First-principles data

MACE-MPA-0 (machine-learned potential) gives Ni3Ru3ScZr in P-4m2, No. 115 an elastic constant C44 of 95.37 GPa and a Hill-averaged Poisson ratio of 0.323.
WC predicts that a (110) film of FePt (about 8 Å thick, with Mo for the outermost Fe) (remark: doubtful) has a magnetic moment of 0.45 μB per atom.
DFT-PBEsol gives neutral Al on the Zr site (AlZr) (site 2 of 3) in Al2C3Zr5 in R-3m, No. 166 (30-atom cell) a N(E) within ~0.4 eV of E_F of 0.368 states/eV per atom.
DFT-PBE predicts that a (10-10)-oriented AuF6Li surface in R-3, No. 148 (4.3 Å film) has a CBM depth below vacuum of 7.14 eV.
DFT-r2SCAN gives a Ti dopant on a Ta site (TiTa) (site 2 of 2) in C5NbTa4 in C2/m, No. 12 (1 in 12) a cell length a of 10.46 Å, a lattice parameter b of 3.156 Å, a length of lattice vector c of 7.734 Å, an average distance from the impurity site to the 6 nearest atoms of 2.215 Å and a lattice volume change on a per-atom basis of -0.532 %.
DFT (LDA) gives Sb substituting for Te (next to 3 Re) in ReMoS2Te2 in P3m1 (1 in 8) (remark: doubtful: it includes the strain energy of another functional's geometry) an energy of substitution of -0.27 eV.
DFT-PBEsol predicts that cubic GeTe in Fm-3m has a cell length a of 5.904 Å. When it is measured, a = 6.01 Å (β, rock-salt, high-temperature phase, stable above 630-700 K).
DFT-r2SCAN predicts that a (100)-oriented NiRuSi4 surface in C2/m, No. 12 (12.5 Å film) has a N(E) within ~0.2 eV of E_F of 0.331 states/eV per atom.
DFT-r2SCAN predicts that ZrTi3N4 in Cmmm has a N(E) within ~0.4 eV of E_F of 0.401 states/eV per atom.
HSEsol predicts that a (010)-oriented AlNbO4 surface in Pnc2, No. 30 (9.2 Å film) has a calculated minimum direct band gap of 4.302 eV.
DFT-PBEsol gives Mg3Cd2Be3S8 in Cmm2 a cell volume per atom of 19.5 A^3/atom.
PET-OMat-S (machine-learned potential) predicts that a (100)-oriented N2NbTa surface in Amm2, No. 38 (4.4 Å film) has a γ_surf of 2.64 J m⁻².
DFT-PBE predicts that a sheet of Ge4SeTe3 has a CBM depth below vacuum of 3.42 eV.
MACE-MPA-0 (machine-learned potential) predicts that TaNb5N10 in Cm has a cell volume per atom of 13.2 A^3/atom.
DFT-HSE06 gives a (100)-oriented As2GaIn2Sb surface in Imm2, No. 44 (8.8 Å film) a CBM depth below vacuum of 3.73 eV.
DFT (LDA) gives Ga substituting for Al (next to 8 Al and 4 W) in W2CoAl5 in P4/mmm (1 in 20) (remark: doubtful: it includes the strain energy of another functional's geometry) an energy of substitution of 0.25 eV.